DFT results

## monoclinic PS2 (C2)
r2SCAN+rVV10 results
P-projected ⟨ωph⟩: 295 1/cm
S-projected ⟨ωph⟩: 241 1/cm

## rhombohedral CoPtF6 (cobalt platinum fluoride) (R-3)
r2SCAN+U results
Co-projected ⟨ωph⟩: 218 1/cm
Pt-projected ⟨ωph⟩: 197 1/cm
F-projected ⟨ωph⟩: 337 1/cm